DFT results

Calculations on gaseous Ru(OMe) (name: methoxoruthenium) with PBE0-D3(BJ)//ωB97X-D3(BJ) (remark: not checked against measurements; not a one-electron transition, so may not be a spectrum's first strong band) yield an EA_v of 0.70 eV.
With RPBE on rescaled r²SCAN geometries, we obtain for interstitial C (C_i) diffusion in OsAl in Pm-3m (remark: not checked against measurements) a classical energy barrier to three-dimensional migration (no ZPE) of 1.60 eV and an Em for 3D diffusion (incl. r2SCAN ZPE) of 1.58 eV.
Calculations on an O atom (bonded to 2 In, 1 Ga and 1 Zn; 3.48 Å from the defect) at interstitial H (charge +1; as a hydroxyl; nearest metals Zn at 2.3 Å, Ga at 2.5 Å, In at 2.7 Å, Zn at 2.8 Å and Ga at 3.0 Å) in amorphous multicomponent oxide with In, Ga and Zn cations in a mole ratio of 1:2:1 with HSE06 on r²SCAN geometries (remark: such values missed their lab check; a learned potential made the glass; includes a lasting rearrangement of the glass) yield a ¹⁷O quadrupole coupling constant (C_Q) of 1.36 MHz.
With harmonic transition-state theory on optB88-vdW//rev-vdW-DF2, we obtain for the reaction AlH(CH3)2F* → AlH(CH3)F* + CH3* on Al-terminated Al3Ta(110) (remark: the same calculation in rev-vdW-DF2 missed its lab check on barriers) a log10 of the forward rate coefficient in s⁻¹ at 200 °C of 1.2, a log10 of the forward rate coefficient in s⁻¹ at 300 °C of 3.0, a log10 of the forward rate coefficient in s⁻¹ at 400 °C of 4.2 and a log10 of the reverse rate constant in s⁻¹ at 300 °C, per site at unit coverages of 2.8.
With transition-state theory on r²SCAN-D4//PBE0-D3(BJ), we obtain for the gas-phase reaction Sn(OMe)4 + HF → SnF(OMe)3 + MeOH (remark: not checked against measurements; the saddle lies below the separated products; the reactants first form a complex; the barrier from the reactants' complex may be much higher) a log10 of the pseudo-first-order rate coefficient (s⁻¹) at 400 °C under 100 Pa of the co-reactant of 6.5.
With transition-state theory with Eckart tunneling on ωB97M-V//ωB97X-D3(BJ), we obtain for the silyl-transfer reaction CuCl + SiH4 → Cu(SiH3) + HCl in the gas phase (remark: not checked against measurements) a log10 of the reaction efficiency k/k_coll at 100 °C in the high-pressure limit of -15.4, a log10 of the reaction efficiency k/k_coll at 200 °C in the high-pressure limit of -12.7, a log10 of the reaction efficiency k/k_coll at 300 °C in the high-pressure limit of -10.9 and a log10 of the reaction efficiency k/k_coll at 400 °C in the high-pressure limit of -9.6.
With PBEsol on r²SCAN+rVV10 geometries, we obtain for a free-standing (110) film of 8 cation layers cut from monoclinic (P21/c) HfO2 (with 3 H2O taken up on each face per 38 Å² cell) (remark: the same calculation in r2SCAN+rVV10 missed its lab check) an E_surf (mean of both faces, relative to the crystal and free H2O at 0 K) of -0.37 J m⁻² and a ΔE_ads per H2O vs. the bare slab (exothermic if negative) of -1.500 eV.
Calculations on thiophene adsorbed on amorphous SiO2 with 4.1 OH per nm² (coverage 0.69 per nm², intact) with r²SCAN+rVV10 (remark: one small patch, and a learned potential made the glass; the surface is metastable, as it has a lower form) yield a substrate deformation energy E_def,sub of 0.02 eV, an E(adsorbate in adsorbed geometry) − E(relaxed free adsorbate) of 0.01 eV, an interaction energy between the distorted adsorbate and distorted surface of -0.67 eV and a nonlocal dispersion component of E_ads of -0.36 eV.
Calculations on the TaCl3 + H⁺ dissociation channel of isolated TaHCl3⁺ with ωB97M-V//ωB97X-D3(BJ) (remark: not checked against measurements; a ground state's spin is unsure; spin-contaminated) yield a ΔE_diss(0 K) of 8.80 eV.
Calculations on Pt in Fm-3m with r²SCAN on rescaled PBEsol geometries (remark: not checked against measurements) yield an area-normalised bulk conductance in the ballistic limit ([011] direction, 300 K) of 2.03 ×10¹⁵ S/m².
Calculations on Ta in Im-3m (in biaxial tension in (111), equal strains in the plane, free along its normal) with DFT (PBEsol) (remark: past the first instability in r2SCAN) yield an average in-plane true stress at 20% biaxial strain of 34.8 GPa, an average in-plane true stress at 22% biaxial strain of 35.8 GPa, an average in-plane true stress at 24% biaxial strain of 36.2 GPa, an average in-plane true stress at 26% biaxial strain of 36.3 GPa, an average in-plane true stress at 28% biaxial strain of 36.1 GPa and an average in-plane true stress at 30% biaxial strain of 35.5 GPa.
Calculations on the gas-phase ion-pair formation e⁻ + RhCp(CO)(py) → RhCp(py)⁻ (rearranged) + CO⁺ + e⁻ (py: pyridine) with ωB97M-V//ωB97X-D3(BJ) (remark: not checked against measurements) yield an Eth (thermochemical, 0 K) of 14.94 eV.
With PBE0-D3(BJ)//ωB97X-D3(BJ), we obtain for the gas-phase ion-pair formation e⁻ + Mo(NtBu)2Cl → Mo(NtBu)2⁺ + Cl⁻ + e⁻ (remark: not checked against measurements) an Eth (thermochemical, 0 K) of 7.37 eV.
With HSE06 hybrid DFT, we obtain for vanadium (V, which isn't a vacancy) on Ti's site in anatase TiO2 in I41/amd (in its lowest form at each charge) (remark: an unsure charge correction; the supercell may bias an open shell's anisotropy; not checked against measurements) a shift of the defect formation energy on +1.5% hydrostatic volume change, q = -1, Fermi level pinned at the valence band maximum of -29 meV, a ΔE_form (+2% biaxial strain, (001) plane, q = -1, EF at VBM) of -183 meV and a formation enthalpy change of the defect in charge state -1 with uniaxial loading along [100] to +1% strain, preferred orientation, Fermi energy at the valence-band edge of -55 meV.
Calculations on gaseous GeH3(OH) (name: hydroxygermane) with B2GP-PLYP-D3(BJ)//ωB97X-D3(BJ) (remark: not checked against measurements) yield an IE_v of 11.22 eV and an adiabatic ionization energy (AIE) of 10.74 eV.
Calculations on a Zn atom (bonded to 5 O at 1.94 to 2.22 Å) in non-crystalline In-Zn oxide of metal composition In:Zn = 1:2 (defect-free, quenched sample 1) with r²SCAN with semicore states (remark: such values missed their lab check; a learned potential made the glass) yield a ⁶⁷Zn C_Q of -28.7 MHz.
Calculations on Be-doped GaN in the planar-constrained layered hexagonal phase (12.5% cation substitution, compensating vacancies at 4.17% of N sites) (stress-free, one quasi-random Ga42Be6N46 cell) with r²SCAN+rVV10 (remark: not checked against measurements) yield a unit-cell dimension a of 3.276 angstrom and a lattice constant c of 4.675 angstrom.
Calculations on an O atom (bonded to 1 In and 2 Ga at 1.81 to 2.07 Å) in amorphous multicomponent oxide with In, Ga and Zn cations in a mole ratio of 2:2:1 (defect-free, quenched sample 8) with r2SCAN meta-GGA (remark: such values missed their lab check; a learned potential made the glass) yield a ¹⁷O quadrupole coupling constant (C_Q) of 5.49 MHz and an electric-field-gradient (EFG) asymmetry η of 0.41.
Calculations on the gas-phase insertion pathway from SiCl4 + SiCl2 to Si2Cl6 with ωB97M-V//ωB97X-D3(BJ) yield an Eckart tunneling correction factor for the highest transition state at 100 °C of 1, an Eckart tunneling correction factor for the highest transition state at 200 °C of 1, an Eckart tunneling correction factor for the highest transition state at 300 °C of 1 and an Eckart tunneling correction factor for the highest transition state at 400 °C of 1.
Calculations on a two-atom system of uncharged F and Nb in free space (lowest electronic state found, relative to the separate atoms) with scalar-relativistic Hartree-Fock (remark: not checked against measurements) yield a pair interaction energy at an interatomic distance of 0.2 Å of 7083.7 eV, a pair interaction energy at an interatomic distance of 0.25 Å of 4442.8 eV, a pair interaction energy at an interatomic distance of 0.3 Å of 2901.8 eV, a pair interaction energy at an interatomic distance of 0.35 Å of 1972.5 eV, a pair interaction energy at an interatomic distance of 0.4 Å of 1393.2 eV and a pair interaction energy at an interatomic distance of 0.45 Å of 1017.1 eV.
With r2SCAN meta-GGA, we obtain for a Ga atom (bonded to 6 O; 3.71 Å from the defect) at an O vacancy holding one H (charge -1; as H on metal; the missing O was bonded to 2 In and 1 Ga; nearest metals Ga at 1.5 Å, In at 2.0 Å, In at 2.4 Å, Ga at 3.0 Å and Ga at 3.4 Å) in non-crystalline In-Ga oxide of metal composition In:Ga = 1:2 (remark: not checked against measurements; a learned potential made the glass; metals trap two of the electrons, and in HSE06 such forms are almost never as stable as charge +1; without the cell's charged background, about 0.2 eV higher per unit of positive charge; with the core hole its sign may differ) an initial-state Ga 1s binding energy relative to the average for gallium in the defect-free film of -0.41 eV and an initial-state ΔBE(Ga 1s) vs. the same atom without the defect of 0.00 eV.
Calculations on a slab model of the orthorhombic Pca21 HfO2 (100) surface (free-standing, 6 cation layers) (polar axis c, 1×2 cell, bare, doped with 1 Si for Hf per 51 Å² cell, dopants in the outermost cation layer) with r²SCAN on r²SCAN+rVV10 geometries (remark: not checked against measurements; the doped film is only metastable) yield a Si solution energy E_sol (α-cristobalite as source, monoclinic HfO2 as by-product) of 0.016 eV per Si and a doping-induced change in the vacuum level difference (dopant-side surface minus opposite surface) of -0.04 eV.
Calculations on the AlH(a) → Al(a) + H(a) dissociation step on the Mo(110) facet with optB88-vdW//rev-vdW-DF2 (remark: the same calculation in rev-vdW-DF2 missed its lab check) yield a transition-state energy relative to the adsorbed reactant of 0.15 eV.
Calculations on gaseous RhCl2I with ωB97M-V//ωB97X-D3(BJ) yield a spin multiplicity M of the ground electronic state of 3.
With RPBE//rev-vdW-DF2, we obtain for the reaction Ti(CH3CH(CH3)O)(NH3)* → Ti(CH3CH(CH3)OH)(NH2)* on N/Ti-terminated TiN(100) (remark: a reactant or product has no intact minimum) a transition-state energy relative to the adsorbed reactant of 1.06 eV.
With ωB97M-V/C-PCM//B3LYP-D4, we obtain for Si–Si scission by HF(aq) at SiH(OH)-Si in a Si(100) cluster model (edge site, H-terminated Si10 cage) (3 further explicit waters, etchant at 1 mol/L, associative path) (remark: this method missed its lab check) a reactant-complex free energy at 25 °C, referenced to the free reactants of 21.3 kJ mol⁻¹, a free-energy difference at 25 °C (first intermediate, an adduct, minus separated reactants) of 67.1 kJ mol⁻¹, a relative Gibbs energy of TS2 (Si-Si cleavage, 25 °C, separated reactants = 0) of 80.0 kJ mol⁻¹, a free energy of intermediate 2, with the bond cleaved and a new group on the centre, relative to the isolated reactants at 25 °C of 70.1 kJ mol⁻¹, a G(TS3, 2 H transfers) − ΣG(isolated reactants) at 25 °C of 69.5 kJ mol⁻¹ and a ΔG of the product complex vs. separated reactants (25 °C) of -68.3 kJ mol⁻¹.
With r²SCAN+rVV10, we obtain for (benzene)(1,3-cyclohexadiene)ruthenium adsorbed on Si(100)-(2×1), with one H on each dimer atom (coverage 0.85 per nm², intact) a closest-contact distance between adsorbate Ru and surface H atoms not bonded to each other of 3.29 angstrom, a largest Ru-C bond length change upon adsorption of 0.033 angstrom and a largest C-C bond length change upon adsorption of -0.013 angstrom.
With optB88-vdW//rev-vdW-DF2, we obtain for C/δ-Ni2Si(100), Ni-terminated, axes b < a < c (1.05 nm² cell) (remark: not checked against measurements) an E_f per adsorbate at 1.0 nm⁻² (average, referenced to CH4(g) and H2(g)) of 2.58 eV.
With r²SCAN+rVV10, we obtain for initially bare Al(110), after adsorbing 6.7 I per nm² (0.90 nm² cell) (remark: from a provisional projection) a mean ICOHP per I–Al bond, added I with 1 Al neighbours of -5.10 eV and a mean iodine–aluminum bond order (ICOBI) for added iodine bound to 1 Al of 0.83.
Calculations on interstitial hydrogen in amorphous indium gallium zinc oxide (In:Ga:Zn = 1:3:6) (charge -1, with H bonded to Zn at 1.65 Å, Zn at 1.70 Å, and 2.32 Å from the nearest O) with r2SCAN meta-GGA (remark: a learned potential made the glass; this method's wavenumbers just missed their lab check) yield a highest harmonic vibrational frequency of H of 1447 cm⁻¹ and a H Bader charge of -0.40 e.
Calculations on a two-atom system of uncharged Mg and Hf in free space (lowest electronic state found, relative to the separate atoms) with scalar-relativistic CCSD(T) (remark: not checked against measurements; lacks spin-orbit coupling, which matters here) yield a pair interaction energy at an interatomic distance of 1.5 Å of 16.31 eV, a pair interaction energy at an interatomic distance of 1.6 Å of 11.68 eV, a pair interaction energy at an interatomic distance of 1.8 Å of 6.586 eV, a pair interaction energy at an interatomic distance of 2 Å of 3.725 eV, a pair interaction energy at an interatomic distance of 2.2 Å of 1.788 eV and a pair interaction energy at an interatomic distance of 2.8 Å of -0.151 eV.
With RPBE on r²SCAN geometries, we obtain for Al at a substitutional site (Al_Cu) in Cu in Fm-3m (remark: not checked against measurements) an E_sol(Al) vs. bulk Al of -0.63 eV.